First-principles data

Calculations on TaV2Si6 [C222] with MACE-MPA-0 (machine-learned potential) yield a mean atomic volume of 13.3 Å3/atom.